With DFT (r2SCAN), we obtain for C on O's site next to Sr on Hf's site in monoclinic HfO2 (P21/c) (remark: the host may rearrange around C_O–Sr_Hf(+1)) a metastable ε(+/0) − Ev of 2.58 eV.